Simulation summary

When the reaction O-VOCl2* + H2O → O-VOCl(OH)* + HCl (co-reactant's ligand exchange; following O-H* + VOCl3 → O-VOCl2* + HCl; the grafted V is bonded to one O of the surface) on α-cristobalite SiO₂(101) with single silanols (one OH per surface Si) at 4.9 per nm² (1.63 nm² cell) is calculated with transition-state theory on ωB97M-V//r²SCAN+rVV10 (remark: r2SCAN+rVV10 missed its lab check on barriers; the products lie above the transition state), the log10 of the rate constant in s⁻¹ from the adsorbed state at 300 °C is 6.0 and the log10 of the rate constant in s⁻¹ from the adsorbed state at 400 °C is 6.8.